Compound	Case	Functional	Remark	Result
α-cristobalite SiO2(101) with 4.9 single silanols per nm²	reaction O-Ta(NMe2)4* + N2H4 → O-Ta(NMe2)3(NHNH2)* + HNMe2 (co-reactant's ligand exchange; following O-H* + Ta(NMe2)5 → O-Ta(NMe2)4* + HNMe2; the grafted Ta is bonded to one O of the surface), 1.63 nm² cell	HSE06-D3(BJ)//r2SCAN+rVV10	not checked against measurements	E_ads before reaction (negative = bound) -0.64 eV; reaction energy from separated reactants to separated products -0.25 eV; E_rxn at the preferred site among those considered (non-interacting reactants to non-interacting products) -0.53 eV; energy of the adsorbed products relative to the separated reactants, prior to desorption -1.17 eV; gaseous product desorption energy 0.92 eV
β-Si₃N₄(0001) with OH and NH coverages of 6.0 and 6.0 nm⁻²	etch step (*N)SiF3 + HCl(g) → *NH + SiClF3(g) (HCl breaking the last Si-N back bond; once the site has reacted with 2 HF), lateral cell size: 1.50 nm²	HSE06-D3(BJ)//r2SCAN+rVV10	not checked against measurements; a proton is already shared or passed in the adsorbed state; other bonds change too; the reference surface relaxed to a lower form; the surface is metastable, as it has a lower form	E_ads of the reactant (negative if bound) -0.89 eV
otherwise H-saturated Si(001)(2×1)	reaction GeH3Cl(g) → GeH3* + Cl* (dissociative adsorption) at neighbouring atoms of two dimers in one row (bare Si and bare Si), 2.36 nm² simulation cell	ωB97M-V//r2SCAN+rVV10	not checked against measurements	reactant adsorption energy (negative if bound) -0.81 eV; overall reaction energy, from the separated reactants to the product -3.30 eV
H-passivated Ge(100)-(2×1), each dimer atom bonded to one H	reaction Ge-H* + Ta(NMe2)5 → Ge-NMe2* + TaH(NMe2)4 (ligand's swap with surface hydrogen), 1.28 nm² simulation cell	HSE06-D3(BJ)//r2SCAN+rVV10	not checked against measurements	reactant adsorption energy (negative if bound) -1.01 eV; reaction energy from separated reactants to separated products 0.37 eV; ΔE_rxn from the separated reactants to the adsorbed products, prior to desorption -0.51 eV; product desorption energy 0.87 eV